DFT results

With DFT-PBEsol, we obtain for a Na-on-Pb substitution (next to 6 Se) in ordered PbSe0.4Te0.6 (space group C2/m) (site fraction 1/15) a substitution energy of -0.5 eV.
With SevenNet-0 (machine-learned potential), we obtain for a Br-on-Te substitution (site 1 of 2) in CdCu2GeSTe3 (space group Cm) (site fraction 1/12) a substitution energy of -0.4 eV.
Calculations on a Si-on-O substitution (5-fold site) in Sr2PbO4-type Cd2O4Sn (site fraction 1/16) with r²SCAN+D3(BJ) yield a substitution energy of 7.3 eV.
With PET-MAD-S 1.6 (machine-learned potential), we obtain for a Mg-on-Ag substitution in AgPt6Sn (space group P4/mmm) (site fraction 1/4) a substitution energy of -2.4 eV.
Calculations on a Co-on-Cr substitution (site 1 of 2) in C2Cr3 (space group Cmcm) (site fraction 1/18) with MACE-MPA-0 (machine-learned potential) yield a substitution energy of 0.5 eV.
With DFT-PBEsol, we obtain for a Ga-on-Al substitution (site 2 of 3) in Al5PRu6 (space group C2/m) (site fraction 1/10) a substitution energy of 0.7 eV.
Calculations on a Pb-on-Ge substitution in AsGe3LaRh6 (space group P-6m2) (site fraction 1/9) with rVV10 (remark: doubtful: it includes the strain energy of another functional's geometry) yield a substitution energy of 1.6 eV.
With r²SCAN+D4, we obtain for an In-on-Zn substitution (site 1 of 2) in BeO4Zn3 (space group Pmn21) (site fraction 1/12) a substitution energy of 1.6 eV.